Simulation summary

AgAu in No. 129 | MACE-MPA-0 (machine-learned potential) | formation energy: -0.03 eV/atom [observed: Ag0.5Au0.5 (alloy, Fm-3m): formation enthalpy = -0.95 kcal/mol (solid solution)]
IrAuSn4 in P4/mmm | GAM | formation energy: -0.10 eV/atom
KNaZn2P2 in No. 99 | PET-OMat-S (machine-learned potential) | formation energy: -0.41 eV/atom
MgLaPd2 in No. 166 | MACE-MPA-0 (machine-learned potential) | formation energy: -0.77 eV/atom
FrNa2AsTe4 in No. 121 | DFT-r2SCAN | formation energy: -0.65 eV/atom
Ti4ZnInP2 in P-6m2 | SOGGA | formation energy: -0.68 eV/atom
Al6P3AsSb2 in P3m1 | PET-OMAD-S (machine-learned potential) | formation energy: -0.34 eV/atom
Au3Al in No. 194 | DFT (LDA) (remark: doubtful: it includes the strain energy of another functional's geometry) | formation energy: -0.24 eV/atom
Pt2NiGe in No. 69 | optB88-vdW (remark: doubtful: it includes the strain energy of another functional's geometry) | formation energy: -0.22 eV/atom
Na6AsPS8 in No. 6 | AM05 | formation energy: -0.78 eV/atom
In3Al2P5 in I-4m2 | DFT-r2SCAN | formation energy: -0.51 eV/atom
Mg4Bi2O in I4/mmm | DFT (LDA) | formation energy: -0.98 eV/atom
CrLi8 in I4/mmm | DFT-r2SCAN | formation energy: 0.10 eV/atom
Y2SbO2 in I4/mmm | DFT-HSE06 | formation energy: -2.88 eV/atom
δ-Ni2Al3 | SCAN | formation energy: -0.72 eV/atom [observed: formation enthalpy = -282.6 kJ/mol, or -0.5858 eV/atom (δ)]
AlGa3Se8 in No. 1 | r2SCAN+D3(BJ) | formation energy: -0.55 eV/atom
InBiSnS in No. 160 | DFT-HSE06 (remark: doubtful: it includes the strain energy of another functional's geometry) | formation energy: -0.15 eV/atom
Zr3IrCuNiAl3 in No. 174 | PET-OMat-S (machine-learned potential) | formation energy: -0.68 eV/atom
CaLaAgCu in No. 216 | PET-OMat-S (machine-learned potential) | formation energy: -0.22 eV/atom
Rh3CuIn4 in P4/mmm | SCAN (remark: doubtful: it includes the strain energy of another functional's geometry) | formation energy: -0.32 eV/atom
CuInTe2 in No. 122 | rev-vdW-DF2 (remark: doubtful: it includes the strain energy of another functional's geometry) | formation energy: -0.20 eV/atom [observed: formation enthalpy = -107.1 kJ/mol]
BaAgGa in P4/nmm | WC | formation energy: -0.36 eV/atom
Y2AlInO6 in No. 14 | DFT-PBEsol | formation energy: -2.99 eV/atom
PdRuF6 in No. 148 | SevenNet-0 (machine-learned potential) | formation energy: -1.48 eV/atom